{"compound": "P1 Zn1 Zr1", "space_group": "P31m", "method": "DFT-PBE", "DOS near E_F (about ±0.4 eV) [states/eV per atom]": 0.537}
{"compound": "C4 Hf1 Ta3", "space_group": "Pm3̄m", "system": "C-site P (P(C)) (next to 2 Hf and 4 Ta), 1/16 substitution", "method": "PW91", "DOS near E_F (about ±0.4 eV) [states/eV per atom]": 0.310}
{"compound": "Fe1 Ni1 Pt2", "space_group": "P4/mmm", "system": "Ni-site Cu (Cu(Ni)), 1/8 substitution", "method": "DFT (LDA)", "remark": "not the ground state", "DOS near E_F (about ±0.4 eV) [states/eV per atom]": 1.016, "spin polarisation near the Fermi level [%]": -40.70, "total spin magnetic moment of the cell [μB]": 35.52, "maximum site-projected spin moment [μB]": 3.018}
{"compound": "Al1 Ni1", "space_group": "R3̄m", "system": "Ni-site Fe (Fe(Ni)), +1.6% biaxial strain in the (0001) plane (cubic {111}), 1 in 16 substituted", "method": "DFT-r2SCAN", "DOS near E_F (about ±0.4 eV) [states/eV per atom]": 0.465, "spin polarisation near the Fermi level [%]": -5.59, "total spin magnetic moment of the cell [μB]": 2.185, "maximum site-projected spin moment [μB]": 2.383}
{"compound": "face-centered cubic Hf", "system": "neutral single vacancy (Vac(Hf)), supercell size: 27 atoms", "method": "DFT-PBE", "DOS near E_F (about ±0.4 eV) [states/eV per atom]": 1.408}
{"compound": "Hf1 O8 V2 W1", "space_group": "Pmmm", "method": "DFT-PBE", "DOS near E_F (about ±0.4 eV) [states/eV per atom]": 0.483, "spin polarisation near the Fermi level [%]": 81.12, "maximum site-projected spin moment [μB]": 1.362}
{"compound": "Fe5 Pd3 Rh2", "space_group": "P4/mmm", "method": "r2SCAN+rVV10", "DOS near E_F (about ±0.4 eV) [states/eV per atom]": 0.771, "spin polarisation near the Fermi level [%]": -56.74, "maximum site-projected spin moment [μB]": 3.305}
{"compound": "Cu2OSe", "space_group": "P-4m2", "system": "H substituting for O, under -1.6% of biaxial strain in the (001) plane (on the ordered crystal's own axes), 25% H", "method": "vdW-DF-C09", "DOS near E_F (about ±0.4 eV) [states/eV per atom]": 0.418}